DFT results

barium monoxide in P6_3/mmc by DFT-r2SCAN → mean atomic volume 20.9 Å^3/atom
LiYSi in P-62m by r2SCAN+rVV10 → mean atomic volume 20.0 Å^3/atom